Task: estimate the r2SCAN, for one domain at 0 K result for wurtzite MnO (space group P63mc).
Answer: size of the longitudinal piezoelectric coefficient d along c 16.4 pC/N

Q: What does r2SCAN, for one domain at 0 K give for GaO(OH) (space group R3m)?
A: The size of the longitudinal piezoelectric coefficient d along c is 16.3 pC/N.

Task: estimate the r2SCAN, for one domain at 0 K result for ZnAl2TiN4 (space group Pc, No. 7).
Answer: size of the longitudinal piezoelectric coefficient d along c 5.9 pC/N

Task: estimate the r2SCAN, for one domain at 0 K result for Zn3SiO5 (space group P2_1, No. 4).
Answer: size of the longitudinal piezoelectric coefficient d along c 9.0 pC/N

Q: What does r2SCAN, for one domain at 0 K give for calcium silicon nitride (CaSiN2) (space group Pna2_1, No. 33)?
A: The size of the longitudinal piezoelectric coefficient d along c is 7.1 pC/N.

Q: What does r2SCAN, for one domain at 0 K give for BaGa3AlThN6 (space group P1, No. 1)?
A: The size of the longitudinal piezoelectric coefficient d along c is 3.4 pC/N.

Q: What does r2SCAN, for one domain at 0 K give for Si2C5 (space group Pna2_1, No. 33)?
A: The size of the longitudinal piezoelectric coefficient d along c is 3.2 pC/N.

Q: What does r2SCAN+U, for one domain at 0 K give for BaBiFeTiO6 (space group Pmc2_1, No. 26)?
A: The size of the longitudinal piezoelectric coefficient d along c is 64.2 pC/N.